Computed values

According to r²SCAN, monoclinic Ba$_2$P$_7$Br(102) surface [P2$_1$/m] has a specific surface energy of 0.28 J/m². At the r²SCAN level, the (102) surface of Ti2MnAl [Pmma] (no spin) shows a specific surface energy of 2.28 J/m².